Relaxed structures from a DFT study of Mg on Zn's site at the perfect screw dislocation in ZnS (F-43m)

They can include metastable forms and reference structures, such as a clean host or a free molecule. Learned potentials proposed many of the starting structures, and made any amorphous part.

The defect in the dipole's cell (MgS288Zn287), relaxed in r2SCAN:
576
Lattice="20.1315 -18.6379 1.9058 19.5898 18.6379 -1.9058 0 0 15.2456" pbc="T T T"
Zn 24.976 6.637 -0.654
Zn 13.94 9.659 -0.686
Zn 27.189 9.742 -0.749
S 24.984 8.97 -0.604
S 13.947 11.987 -0.636
S 22.779 5.845 -0.54
Zn 18.34 6.551 -0.531
S 18.282 8.877 -0.543
Mg 20.556 9.703 -0.521
S 20.55 12.117 -0.385
Zn 16.138 12.771 -0.437
Zn 22.757 12.858 -0.43
S 16.101 15.096 -0.188
S 22.706 15.182 -0.204
Zn 18.278 15.91 -0.133
S 1.879 -0.378 0.165
Zn 4.059 0.429 0.217
Zn 37.174 0.356 0.247
S 34.989 -0.456 0.335
Zn 11.923 -2.744 0.399
S 8.47 -0.35 0.41
S 4.029 2.752 0.444
S 29.67 -3.431 0.543
Zn 32.725 3.447 0.636
Zn 6.22 3.538 0.619
Zn 30.497 0.354 0.746
S 6.223 5.866 0.666
Zn 29.656 -5.764 0.779
S 30.516 2.682 0.839
S 32.712 5.784 0.783
Zn 8.431 6.612 0.886
Zn 10.629 9.719 0.949
Zn 28.294 6.613 1.019
Zn 9.797 -5.763 1.126
S 10.653 2.681 1.066
S 12.845 5.782 1.122
S 28.295 8.949 1.129
Zn 10.636 0.353 1.159
S 26.086 5.865 1.238
S 15.034 8.883 1.24
S 7.595 -6.558 1.307
Zn 12.863 3.445 1.269
Zn 26.081 3.537 1.286
Zn 15.049 6.551 1.28
Zn 23.889 9.735 1.332
S 9.81 -3.43 1.361
S 17.285 2.68 1.444
S 19.472 5.811 1.381
Zn 21.676 6.592 1.382
S 21.708 8.919 1.447
Zn 17.226 9.669 1.374
Zn 31.783 -2.743 1.506
S 28.331 -0.351 1.494
S 23.892 2.746 1.46
Zn 19.478 3.479 1.491
S 17.245 12.002 1.467
S 23.865 12.07 1.452
Zn 19.429 12.827 1.539
Zn 5.302 -2.655 1.634
S 15.13 -0.458 1.569
S 21.741 -0.386 1.739
Zn 17.316 0.35 1.657
Zn 23.921 0.422 1.687
Zn 21.578 15.942 1.733
S 19.389 15.148 1.758
S 19.665 -3.511 2.06
Zn 15.258 -2.763 2.075
Zn 21.848 -2.704 2.079
S 5.171 -0.351 2.106
S 38.3 -0.411 2.122
Zn 0.764 0.394 2.094
S 26.284 -3.451 2.224
Zn 19.748 -15.154 2.32
S 17.519 -6.636 2.347
Zn 19.709 -5.837 2.288
S 13.086 -3.557 2.311
Zn 28.453 -2.621 2.294
Zn 33.843 0.312 2.291
Zn 7.342 0.453 2.319
S 17.555 -15.952 2.366
S 19.742 -12.823 2.427
Zn 21.938 -12.027 2.441
S 21.94 -9.695 2.424
Zn 17.525 -8.966 2.446
S 24.133 -6.57 2.359
Zn 15.326 -12.083 2.531
Zn 24.138 -8.903 2.492
Zn 26.334 -5.788 2.472
S 31.667 -0.519 2.5
S 33.83 2.653 2.509
S 7.335 2.77 2.536
S 15.328 -9.751 2.578
Zn 13.108 -5.872 2.553
S 28.558 -9.69 2.682
S 30.764 -6.584 2.73
Zn 31.608 6.582 2.716
Zn 29.4 3.481 2.789
S 9.538 5.817 2.822
Zn 10.907 -8.918 2.862
Zn 9.538 3.483 2.928
S 29.403 5.817 2.894
S 11.73 8.916 2.887
S 10.905 -6.583 2.986
Zn 11.743 6.581 3.001
Zn 13.935 9.66 3.132
Zn 27.198 9.743 3.066
Zn 32.967 -5.872 3.164
Zn 6.477 -5.785 3.246
S 11.807 -0.519 3.216
S 13.97 2.653 3.207
S 27.196 2.766 3.179
S 16.163 5.781 3.201
Zn 24.98 6.634 3.16
S 24.998 8.967 3.217
S 13.944 11.988 3.177
Zn 16.167 3.446 3.327
S 22.787 5.835 3.282
Zn 18.361 6.575 3.28
S 18.361 8.909 3.272
Zn 20.559 9.704 3.32
S 32.946 -3.557 3.406
Zn 8.594 -2.619 3.422
Zn 13.984 0.311 3.426
Zn 27.199 0.448 3.397
S 20.592 2.715 3.409
Zn 22.785 3.507 3.366
S 20.548 12.038 3.42
Zn 16.135 12.773 3.375
Zn 22.743 12.833 3.38
S 6.425 -3.447 3.492
Zn 35.118 -2.762 3.642
S 18.441 -0.419 3.594
S 25.03 -0.362 3.61
Zn 20.626 0.388 3.622
S 16.099 15.097 3.625
S 22.697 15.163 3.607
Zn 18.275 15.912 3.685
Zn 18.551 -2.736 3.943
S 16.372 -3.543 3.999
S 22.969 -3.477 4.015
S 1.88 -0.378 3.978
Zn 4.061 0.429 4.029
Zn 25.154 -2.668 4.081
S 34.99 -0.456 4.147
Zn 37.174 0.356 4.059
S 20.861 -15.917 4.213
S 20.821 -6.603 4.206
Zn 16.41 -5.866 4.249
Zn 23.015 -5.806 4.243
Zn 11.924 -2.742 4.211
S 8.471 -0.348 4.222
Zn 16.437 -15.19 4.294
Zn 23.051 -15.118 4.259
S 23.048 -12.788 4.349
Zn 18.631 -12.063 4.34
S 18.634 -9.73 4.349
Zn 20.829 -8.934 4.323
S 4.03 2.752 4.256
S 16.434 -12.856 4.42
S 25.249 -9.669 4.414
S 14.22 -6.65 4.447
S 27.453 -6.56 4.409
S 29.67 -3.432 4.354
Zn 32.726 3.447 4.447
Zn 6.22 3.539 4.43
Zn 25.245 -12.001 4.464
Zn 14.22 -8.978 4.496
S 6.223 5.867 4.478
Zn 27.454 -8.897 4.56
Zn 29.656 -5.764 4.59
Zn 30.497 0.354 4.557
S 30.517 2.681 4.649
S 32.713 5.784 4.594
S 12.013 -9.721 4.737
Zn 8.431 6.613 4.698
Zn 28.297 6.612 4.83
Zn 10.627 9.72 4.762
Zn 9.799 -5.761 4.938
S 10.655 2.682 4.878
S 12.85 5.784 4.933
S 28.299 8.947 4.943
Zn 10.637 0.355 4.971
S 15.053 8.886 5.045
S 7.596 -6.557 5.119
Zn 12.865 3.447 5.08
Zn 26.083 3.535 5.098
S 26.09 5.863 5.05
Zn 15.054 6.554 5.091
Zn 23.872 9.735 5.131
S 9.811 -3.429 5.173
S 19.473 5.813 5.193
Zn 21.67 6.607 5.182
S 21.675 8.94 5.208
Zn 17.25 9.672 5.175
Zn 31.782 -2.743 5.317
S 28.331 -0.352 5.305
S 17.285 2.683 5.255
S 23.895 2.743 5.274
Zn 19.478 3.481 5.301
S 17.246 12.002 5.276
S 23.862 12.068 5.263
Zn 19.435 12.804 5.338
Zn 5.293 -2.664 5.446
S 15.13 -0.457 5.381
Zn 17.316 0.352 5.468
Zn 23.922 0.42 5.499
Zn 21.576 15.936 5.543
S 21.741 -0.386 5.551
S 19.391 15.131 5.564
S 19.665 -3.511 5.871
Zn 15.259 -2.762 5.886
Zn 21.849 -2.704 5.891
S 5.168 -0.358 5.917
S 38.299 -0.41 5.937
Zn 0.765 0.393 5.906
S 26.284 -3.452 6.034
Zn 19.748 -15.155 6.132
Zn 19.709 -5.837 6.099
S 13.087 -3.556 6.122
Zn 28.453 -2.622 6.105
Zn 33.843 0.312 6.102
Zn 7.338 0.45 6.13
S 17.555 -15.953 6.178
S 19.742 -12.823 6.239
S 21.94 -9.695 6.236
S 17.519 -6.636 6.158
S 24.133 -6.57 6.17
Zn 15.326 -12.083 6.342
Zn 21.937 -12.027 6.252
Zn 17.525 -8.966 6.257
Zn 24.137 -8.903 6.303
Zn 26.334 -5.789 6.283
S 31.667 -0.519 6.312
S 33.83 2.654 6.321
S 7.334 2.768 6.347
S 15.329 -9.751 6.389
Zn 13.109 -5.871 6.364
S 28.557 -9.69 6.494
S 30.762 -6.583 6.542
Zn 31.609 6.582 6.528
Zn 29.401 3.481 6.6
S 9.54 5.817 6.633
Zn 10.91 -8.918 6.674
Zn 9.538 3.482 6.738
S 29.405 5.816 6.706
S 11.737 8.917 6.696
S 10.906 -6.583 6.798
Zn 11.745 6.582 6.811
Zn 13.945 9.66 6.937
Zn 27.19 9.741 6.872
Zn 32.965 -5.871 6.977
S 11.807 -0.519 7.027
S 13.97 2.653 7.018
S 27.198 2.764 6.991
S 16.163 5.781 7.013
Zn 24.979 6.634 6.968
S 24.986 8.967 7.018
S 13.946 11.988 6.987
Zn 6.474 -5.787 7.056
Zn 16.167 3.447 7.139
S 22.783 5.843 7.082
Zn 18.361 6.574 7.092
S 18.361 8.907 7.083
Zn 20.556 9.705 7.108
S 32.945 -3.556 7.218
Zn 8.592 -2.62 7.233
Zn 13.983 0.312 7.237
Zn 27.2 0.447 7.208
S 20.592 2.717 7.22
Zn 22.783 3.513 7.173
S 20.549 12.036 7.229
Zn 16.136 12.772 7.186
Zn 22.743 12.832 7.191
S 6.423 -3.449 7.304
S 18.442 -0.418 7.405
S 25.031 -0.365 7.421
Zn 20.626 0.389 7.434
S 16.099 15.096 7.435
S 22.697 15.162 7.419
Zn 35.116 -2.761 7.455
Zn 18.278 15.905 7.491
S 16.372 -3.543 7.81
S 22.969 -3.478 7.826
Zn 18.552 -2.735 7.755
S 1.879 -0.383 7.789
Zn 4.059 0.426 7.84
Zn 25.155 -2.67 7.892
Zn 37.173 0.356 7.873
S 20.861 -15.918 8.025
S 20.821 -6.603 8.018
Zn 11.923 -2.742 8.022
S 34.989 -0.456 7.959
S 8.47 -0.35 8.033
Zn 16.437 -15.19 8.105
Zn 23.051 -15.119 8.071
Zn 20.829 -8.935 8.134
Zn 16.41 -5.866 8.06
Zn 23.014 -5.807 8.054
S 4.029 2.75 8.067
S 16.434 -12.856 8.232
S 23.048 -12.789 8.161
Zn 18.631 -12.063 8.152
S 18.634 -9.73 8.161
S 25.248 -9.669 8.226
S 27.452 -6.559 8.221
S 29.669 -3.431 8.166
Zn 6.219 3.537 8.241
Zn 25.245 -12.001 8.276
Zn 14.222 -8.977 8.308
S 14.22 -6.65 8.258
Zn 32.726 3.447 8.259
S 6.223 5.865 8.289
Zn 27.453 -8.897 8.372
Zn 29.655 -5.763 8.402
Zn 30.496 0.354 8.369
S 32.713 5.785 8.407
S 12.016 -9.721 8.548
S 30.517 2.682 8.462
Zn 8.431 6.612 8.508
Zn 28.297 6.611 8.64
Zn 10.628 9.72 8.569
Zn 9.797 -5.763 8.749
S 10.655 2.682 8.689
S 12.85 5.784 8.744
S 28.299 8.947 8.748
Zn 10.636 0.354 8.782
S 7.594 -6.559 8.93
Zn 12.864 3.447 8.891
Zn 26.084 3.534 8.907
S 26.09 5.862 8.858
Zn 15.054 6.554 8.902
S 15.053 8.886 8.855
Zn 23.872 9.734 8.938
S 9.81 -3.43 8.984
S 19.473 5.813 9.005
Zn 21.67 6.606 8.988
S 21.675 8.938 8.994
Zn 17.25 9.672 8.986
Zn 31.781 -2.742 9.129
S 28.331 -0.351 9.118
S 17.285 2.682 9.067
S 23.896 2.74 9.078
Zn 19.478 3.481 9.113
S 17.246 12.002 9.087
S 23.862 12.067 9.075
Zn 19.436 12.802 9.148
S 15.13 -0.457 9.192
Zn 5.292 -2.666 9.258
Zn 17.316 0.352 9.279
Zn 23.922 0.418 9.309
S 21.741 -0.387 9.361
S 19.392 15.13 9.374
Zn 21.576 15.935 9.355
S 19.665 -3.511 9.682
Zn 15.258 -2.762 9.697
Zn 21.849 -2.705 9.702
S 5.167 -0.359 9.728
S 38.3 -0.415 9.746
Zn 0.764 0.391 9.717
S 26.284 -3.451 9.847
Zn 19.748 -15.155 9.943
Zn 19.709 -5.838 9.91
S 13.087 -3.556 9.934
Zn 28.453 -2.621 9.918
Zn 33.842 0.313 9.913
Zn 7.337 0.448 9.942
S 17.554 -15.953 9.99
S 21.94 -9.695 10.048
S 17.519 -6.636 9.97
S 24.133 -6.57 9.982
S 19.742 -12.824 10.051
Zn 21.937 -12.027 10.064
Zn 17.525 -8.966 10.069
Zn 24.137 -8.903 10.115
Zn 26.334 -5.788 10.095
S 31.666 -0.519 10.124
S 33.83 2.654 10.132
Zn 15.326 -12.082 10.153
S 15.329 -9.751 10.201
Zn 13.109 -5.871 10.175
S 7.333 2.767 10.159
S 28.557 -9.69 10.304
Zn 31.608 6.582 10.339
S 30.763 -6.583 10.353
Zn 29.4 3.482 10.412
S 9.538 5.816 10.444
Zn 10.91 -8.918 10.483
Zn 9.537 3.481 10.549
S 29.403 5.817 10.518
S 11.731 8.916 10.505
S 10.906 -6.583 10.608
Zn 11.742 6.581 10.621
Zn 13.936 9.661 10.741
Zn 27.199 9.742 10.679
Zn 32.966 -5.871 10.786
S 11.806 -0.519 10.838
S 13.969 2.653 10.83
S 27.196 2.767 10.803
S 16.163 5.781 10.825
Zn 24.981 6.632 10.777
S 24.999 8.965 10.817
S 13.946 11.988 10.797
Zn 6.474 -5.788 10.868
S 22.788 5.83 10.881
Zn 18.36 6.574 10.905
S 18.361 8.908 10.894
Zn 20.56 9.701 10.896
S 32.945 -3.556 11.028
Zn 8.592 -2.621 11.044
Zn 13.983 0.311 11.048
Zn 27.199 0.449 11.02
S 20.592 2.714 11.031
Zn 16.167 3.446 10.951
Zn 22.785 3.503 10.979
S 20.548 12.034 11.041
Zn 16.136 12.774 10.996
Zn 22.743 12.831 11.004
S 6.422 -3.45 11.115
S 18.441 -0.42 11.215
S 25.03 -0.362 11.234
Zn 20.626 0.387 11.245
S 16.099 15.097 11.245
S 22.697 15.162 11.231
Zn 35.116 -2.761 11.264
Zn 18.274 15.914 11.295
S 16.372 -3.544 11.621
S 22.969 -3.477 11.638
Zn 18.551 -2.737 11.566
S 1.878 -0.384 11.6
Zn 25.154 -2.667 11.704
Zn 4.058 0.425 11.651
Zn 37.173 0.358 11.68
S 20.861 -15.92 11.836
S 20.821 -6.603 11.829
Zn 11.923 -2.743 11.833
S 34.989 -0.456 11.769
S 8.469 -0.351 11.845
Zn 16.436 -15.188 11.916
Zn 23.051 -15.12 11.882
Zn 20.829 -8.934 11.946
Zn 16.41 -5.867 11.871
Zn 23.014 -5.806 11.866
S 4.029 2.75 11.878
S 16.434 -12.855 12.043
S 23.048 -12.79 11.972
Zn 18.631 -12.063 11.963
S 18.634 -9.73 11.973
S 25.249 -9.67 12.037
S 27.453 -6.56 12.033
S 29.67 -3.431 11.978
Zn 25.245 -12.002 12.087
Zn 14.22 -8.978 12.12
S 14.22 -6.65 12.069
Zn 32.725 3.448 12.07
Zn 6.219 3.537 12.053
S 6.223 5.865 12.101
Zn 27.454 -8.897 12.183
Zn 29.655 -5.764 12.213
Zn 30.496 0.354 12.18
S 32.712 5.785 12.218
S 30.516 2.682 12.273
Zn 8.431 6.612 12.32
S 12.013 -9.721 12.36
Zn 10.629 9.719 12.383
S 10.653 2.68 12.5
Zn 28.295 6.613 12.453
Zn 9.798 -5.763 12.56
Zn 10.634 0.353 12.593
S 12.845 5.781 12.554
S 28.294 8.949 12.563
S 7.596 -6.558 12.74
Zn 12.862 3.444 12.702
Zn 26.081 3.537 12.72
S 26.086 5.865 12.672
Zn 15.048 6.55 12.712
S 15.034 8.883 12.66
S 21.714 8.911 12.749
Zn 23.894 9.733 12.735
S 9.811 -3.43 12.795
S 19.473 5.81 12.817
Zn 21.678 6.585 12.786
Zn 17.225 9.669 12.785
Zn 31.782 -2.743 12.941
S 28.331 -0.351 12.929
S 17.284 2.679 12.878
S 23.892 2.746 12.894
Zn 19.478 3.478 12.924
S 17.247 12.002 12.897
S 23.865 12.068 12.887
S 15.129 -0.459 13.003
Zn 19.431 12.825 12.952
Zn 5.292 -2.666 13.07
Zn 17.316 0.349 13.09
Zn 23.921 0.422 13.122
S 21.741 -0.386 13.173
S 19.388 15.148 13.179
Zn 21.577 15.941 13.165
S 19.665 -3.511 13.494
Zn 15.258 -2.764 13.508
Zn 21.848 -2.704 13.513
S 5.167 -0.359 13.54
Zn 0.764 0.394 13.527
S 38.299 -0.408 13.555
Zn 19.708 -5.837 13.722
S 13.086 -3.557 13.745
S 26.284 -3.451 13.658
Zn 28.453 -2.621 13.729
Zn 33.843 0.312 13.725
S 17.554 -15.951 13.8
Zn 19.747 -15.154 13.753
S 17.519 -6.636 13.781
S 24.133 -6.57 13.793
Zn 7.337 0.448 13.753
S 19.742 -12.823 13.861
Zn 21.938 -12.027 13.875
S 21.94 -9.695 13.859
Zn 17.525 -8.966 13.88
Zn 24.138 -8.903 13.926
Zn 26.334 -5.788 13.906
S 31.667 -0.519 13.935
S 33.83 2.654 13.943
Zn 15.326 -12.083 13.965
S 15.328 -9.751 14.012
Zn 13.108 -5.872 13.987
S 7.333 2.767 13.97
S 28.558 -9.691 14.116
S 30.763 -6.584 14.165
Zn 29.399 3.482 14.224
Zn 31.607 6.582 14.151
Zn 10.907 -8.918 14.296
S 9.537 5.816 14.256
S 29.402 5.817 14.329
S 11.733 8.916 14.319
S 10.905 -6.583 14.42
Zn 9.537 3.481 14.361
Zn 11.742 6.58 14.434
Zn 32.967 -5.872 14.598
S 11.805 -0.522 14.65
S 13.963 2.647 14.641
S 27.196 2.767 14.614
S 16.146 5.765 14.635
Zn 6.476 -5.786 14.678
S 32.946 -3.557 14.84
Zn 27.199 0.449 14.832
S 20.591 2.716 14.843
Zn 16.161 3.434 14.762
Zn 22.782 3.514 14.796
S 6.425 -3.448 14.926
Zn 8.595 -2.62 14.855
Zn 13.982 0.306 14.86
S 18.441 -0.419 15.027
S 25.03 -0.361 15.045
Zn 35.117 -2.762 15.077
Zn 20.626 0.388 15.056
S 16.372 -3.543 15.433
S 22.969 -3.477 15.449
Zn 18.551 -2.736 15.377
Zn 25.154 -2.667 15.515
S 20.861 -15.917 15.646
S 20.821 -6.603 15.641
Zn 16.437 -15.189 15.728
Zn 23.051 -15.119 15.693
Zn 16.41 -5.866 15.683
Zn 23.014 -5.806 15.677
S 23.048 -12.789 15.783
Zn 18.631 -12.063 15.774
S 18.634 -9.73 15.784
S 25.249 -9.669 15.849
Zn 20.829 -8.934 15.757
S 27.453 -6.56 15.844
S 16.434 -12.855 15.854
Zn 25.245 -12.001 15.898
Zn 14.22 -8.978 15.931
S 14.22 -6.65 15.881
Zn 27.454 -8.897 15.994
S 12.013 -9.721 16.172
